Compound  System  Method  Remark  Result
gaseous WH2Cl4  name: tetrachlorodihydridotungsten  ωB97M-V//ωB97X-D3(BJ)  -  Cl 3p share of the orbital emptied by vertical ionization 55 %; H 1s share of the orbital emptied by vertical ionization 25 %; W 5d share of the orbital emptied by vertical ionization 19 %; root-mean-square radius of the orbital emptied by vertical ionization 2.1 Å
gaseous RhCl4  name: rhodium tetrachloride  ωB97M-V//ωB97X-D3(BJ)  spin-contaminated  Cl 3p share of the orbital emptied by vertical ionization 58 %; Rh 4d share of the orbital emptied by vertical ionization 41 %; root-mean-square radius of the orbital emptied by vertical ionization 1.9 Å
gaseous W(tBu)Cl5  name: (tert-butyl)pentachlorotungsten  ωB97M-V//ωB97X-D3(BJ)  -  Cl 3p share of the orbital emptied by vertical ionization 36 %; C 2p share of the orbital emptied by vertical ionization 32 %; W 5d share of the orbital emptied by vertical ionization 20 %; H 1s share of the orbital emptied by vertical ionization 8 %; root-mean-square radius of the orbital emptied by vertical ionization 2.2 Å
gaseous BCl3(OMe2)  name: trichloro(dimethyl ether)boron  ωB97M-V//ωB97X-D3(BJ)  -  Cl 3p share of the orbital emptied by vertical ionization 99 %; root-mean-square radius of the orbital emptied by vertical ionization 2.1 Å
gaseous PFCl2  name: dichlorofluorophosphine  ωB97M-V//ωB97X-D3(BJ)  -  Cl 3p share of the orbital emptied by vertical ionization 45 %; P 3p share of the orbital emptied by vertical ionization 26 %; P 3s share of the orbital emptied by vertical ionization 20 %; F 2p share of the orbital emptied by vertical ionization 7 %; root-mean-square radius of the orbital emptied by vertical ionization 1.8 Å
gaseous SnCl2(OH2)  name: aquadichlorotin  ωB97M-V//ωB97X-D3(BJ)  -  Cl 3p share of the orbital emptied by vertical ionization 46 %; Sn 5s share of the orbital emptied by vertical ionization 31 %; Sn 5p share of the orbital emptied by vertical ionization 20 %; root-mean-square radius of the orbital emptied by vertical ionization 2.1 Å
gaseous BCl3(NH3)  name: amminetrichloroboron  ωB97M-V//ωB97X-D3(BJ)  -  Cl 3p share of the orbital emptied by vertical ionization 100 %; root-mean-square radius of the orbital emptied by vertical ionization 2.1 Å
gaseous SnF3Cl  name: chlorotrifluorotin  ωB97M-V//ωB97X-D3(BJ)  -  Cl 3p share of the orbital emptied by vertical ionization 94 %; root-mean-square radius of the orbital emptied by vertical ionization 1.3 Å
gaseous GaFCl2  name: dichlorofluorogallium  ωB97M-V//ωB97X-D3(BJ)  -  Cl 3p share of the orbital emptied by vertical ionization 99 %; root-mean-square radius of the orbital emptied by vertical ionization 2.1 Å
gaseous MnCl2  name: manganese dichloride  ωB97M-V//ωB97X-D3(BJ)  spin-contaminated  Cl 3p share of the orbital emptied by vertical ionization 85 %; Mn 3d share of the orbital emptied by vertical ionization 14 %; root-mean-square radius of the orbital emptied by vertical ionization 2.2 Å
gaseous NCl2Br  name: bromodichloroamine  ωB97M-V//ωB97X-D3(BJ)  -  Cl 3p share of the orbital emptied by vertical ionization 35 %; N 2p share of the orbital emptied by vertical ionization 34 %; Br 4p share of the orbital emptied by vertical ionization 23 %; N 2s share of the orbital emptied by vertical ionization 7 %; root-mean-square radius of the orbital emptied by vertical ionization 1.8 Å
gaseous TiCl2(OMe)2  name: dichlorodimethoxotitanium  ωB97M-V//ωB97X-D3(BJ)  -  Cl 3p share of the orbital emptied by vertical ionization 50 %; O 2p share of the orbital emptied by vertical ionization 38 %; H 1s share of the orbital emptied by vertical ionization 7 %; root-mean-square radius of the orbital emptied by vertical ionization 2.3 Å